Simulation summary

At the DFT (r2SCAN) level, Ti2C (space group P-31m) (on the lattice of W2C) shows a density of states within about 0.2 eV of the Fermi level of 1.022 states/eV per atom.
According to MS1, VIr (space group Pm-3m) has a density of states within about 0.2 eV of the Fermi level of 1.027 states/eV per atom, a mean Fermi velocity of 4.240 10⁵ m/s, a spin polarisation near the Fermi level of 41.52 % and a largest spin moment on one atom of 1.336 μB.
At the DFT (r2SCAN) level, SrCaPt2Ga (space group Imm2) (-1% biaxial strain in the (010) plane) shows a density of states within about 0.2 eV of the Fermi level of 0.357 states/eV per atom, an energy relative to the unstrained cell of 2.199 meV/atom and a mean in-plane stress, positive in tension of -1.524 GPa.
According to HISS, Ta8Pd (space group I4/mmm) has a density of states within about 0.2 eV of the Fermi level of 0.569 states/eV per atom.
At the DFT-PBEsol level, Ti3Sn (space group Pm-3m) ((001)-plane biaxial strain: -1.6%) shows a density of states within about 0.2 eV of the Fermi level of 1.408 states/eV per atom, a mean Fermi velocity of 2.013 10⁵ m/s, an energy relative to the unstrained cell of 1.319 meV/atom and a mean in-plane stress, positive in tension of -0.772 GPa.
According to SCAN+rVV10, LaSc3S4 (space group Pm-3m) (biaxially strained by +1.5% in the (001) plane, cell otherwise fixed) has a density of states within about 0.2 eV of the Fermi level of 0.580 states/eV per atom, an energy relative to the unstrained cell of 4.751 meV/atom and a mean in-plane stress, positive in tension of 3.508 GPa.
According to hybrid DFT (HSE06), TiTe2 (space group P63mc) has a density of states within about 0.2 eV of the Fermi level of 0.317 states/eV per atom.
According to PBEsol+D3(BJ), AgSn2 (space group Fm-3m) (+1.6% biaxial strain in the (111) plane) has a density of states within about 0.2 eV of the Fermi level of 0.457 states/eV per atom, a mean Fermi velocity of 10.43 10⁵ m/s and a mean in-plane stress, positive in tension of -0.281 GPa.
At the optB88-vdW level, Ba2PdAgC (space group P4/mmm) shows a density of states within about 0.2 eV of the Fermi level of 0.536 states/eV per atom.
At the BEEF-vdW level, HfPdCuGa2 (space group I-4m2) shows a density of states within about 0.2 eV of the Fermi level of 0.670 states/eV per atom.
According to r2SCAN+SOC, InGa2B2Bi5 (space group R3m) (constrained to the InGa2B2Sb5 lattice) has a density of states within about 0.2 eV of the Fermi level of 0.141 states/eV per atom.
At the MS2 level, ZrRuAg2 (space group I4/mmm) shows a density of states within about 0.2 eV of the Fermi level of 0.420 states/eV per atom and a mean Fermi velocity of 3.407 10⁵ m/s.
At the DFT (LDA) level, Li2Ga (space group Cmcm) (-1% uniaxial strain along [010]) shows a density of states within about 0.2 eV of the Fermi level of 0.227 states/eV per atom, an energy relative to the unstrained cell of 0.260 meV/atom and a uniaxial stress, positive in tension of -0.556 GPa.
At the WC level, Gd3GaO (space group Pm-3m) (remark: not the ground state) shows a density of states within about 0.2 eV of the Fermi level of 1.027 states/eV per atom, a spin polarisation near the Fermi level of -51.02 % and a largest spin moment on one atom of 6.919 μB.
At the DFT-PBEsol level, SrCaAg2Ga2 (space group P-3m1) shows a density of states within about 0.2 eV of the Fermi level of 0.648 states/eV per atom, a shear modulus (Hill average) of 22.65 GPa, a Young's modulus (Hill average) of 58.86 GPa, an elastic constant C11 of 100.2 GPa, an elastic constant C12 of 42.04 GPa and an elastic constant C13 of 34.79 GPa.
At the DFT-PBEsol level, TiRu2RhAl2 (space group Cmmm) shows a density of states within about 0.2 eV of the Fermi level of 0.415 states/eV per atom, a shear modulus (Hill average) of 112.6 GPa, a Young's modulus (Hill average) of 289.0 GPa, a Poisson's ratio (Hill average) of 0.283, a longitudinal speed of sound in a polycrystal of 6.682 km/s and a transverse speed of sound in a polycrystal of 3.674 km/s.